Compound  Space group  System  Functional  Remark  Result
CuSiO3  Pmma  P on the O site (2-fold site), 1 in 18  optPBE-vdW  not the ground state; doubtful: it includes the strain energy of another functional's geometry  substitution energy 5.7 eV
PdAuSn6Sb2(100)  C2  17.4 Å film  LDA  doubtful: the cells may differ in a second way, such as a distortion that only some of them made, so their differences needn't come from the stated change  work function 4.5 eV
Mg3YCu8  Cm  neutral Cu vacancy (site 4 of 4), 36-atom cell, from the pure elements  r²SCAN  -  formation energy 1.3 eV
HfZrNb2N4  P-6m2  C substituting for N (next to 3 Nb and 3 Zr), 1 in 16  AM05  -  density of states within about 0.4 eV of the Fermi level 0.375 states/eV per atom
Nb3W3Mo2  Immm  -  HSE12s  -  density of states within about 0.4 eV of the Fermi level 0.455 states/eV per atom
Cu4In3GaO8  P2/m  N on the O site (site 3 of 4), 1 in 16  PBEsol  -  net spin moment of the cell 1 μB; largest spin moment on one atom 0.161 μB
NbVAl6  P4/mmm  neutral Al vacancy (next to 8 Al and 4 V), 32-atom cell  PBEsol+DMFT  -  largest lasting moment of a d shell in the paramagnet 0.470 μB; largest instantaneous moment of a d shell 1.956 μB
Nb4Ga2BC  P-31m  -  PBEsol  doubtful  energy of mixing from Nb2GaC and Nb2GaB in the P63/mmc structure -16.60 meV/atom
Au3Cu2  Fmmm  -  SevenNet-0 (machine-learned potential)  -  volume 16 Å³/atom
AlB2-type VB2  P6/mmm  W on the vanadium site, 12.5% W  r²SCAN  -  density of states within about 0.4 eV of the Fermi level 0.370 states/eV per atom
wurtzite-stannite Cu2CdSiS4  -  Cr on the Cd site, 1 in 4  PBEsol  -  substitution energy 1.1 eV
Ta2CN  P-6m2  -  r²SCAN-L  -  density of states within about 0.4 eV of the Fermi level 0.516 states/eV per atom